| Crystal | Symmetry | System | Theory | Remark | Result |
|---|---|---|---|---|---|
| (101) stannite Cu2HgSiTe4 surface | - | a half layer of Hg termination above Te, from the bulk band edges | r2SCAN+rVV10 | - | ionization energy 4.56 eV |
| (110) Ta4Rh5 surface | I4/mmm | a half layer of Rh termination above 2 Ta | DFT-r2SCAN | - | work function 4.30 eV |
| (0001) SrCrTeO6 surface | P312 | a half layer of Sr termination above 3 O, from the bulk band edges | DFT-HSE06 | - | electron affinity 2.15 eV |
| defect chalcopyrite CdAl2Te4 | I-4 | Li on Cd's site | r2SCAN+rVV10 with HSE06 band edges | further charges may be stable | emission width at 300 K (electron capture at charge 0) 0.30 eV |
| Zr(O1−xSx)2 (x = 0.0625) | P2_1/c | random solid solution | DFT-HSE06 | - | calculated band gap with spin-orbit coupling 3.46 eV |
| AlSiP | P3m1 | As-for-P substitution (As(P)), Wyckoff position 1b at (1/3, 2/3, 0.09), growth conditions that minimize the defect formation energy | r2SCAN with HSE06 band edges | - | formation energy with Fermi level in mid gap 0.19 eV |
| Tm2Cu2In | P4/mbm | (110) surface, ending in half a plane of In over Tm | DFT-r2SCAN | - | tensile surface stress averaged over directions 0.7 N/m |
| CuAu-ordered GaAlAs2 | P-4m2 | As vacancy | DD-RSH-CAM | further charges may be stable | emission width at 300 K (hole capture at charge 0) 0.35 eV |